Simulation summary

Crystal  Space group  Theory  Remark  Energy of mixing from HfS and ZrS in the P-6m2 structure [meV/atom]
Hf1 S3 Zr2  R32, #155  optB88-vdW  doubtful: it includes the strain energy of another functional's geometry  -6.334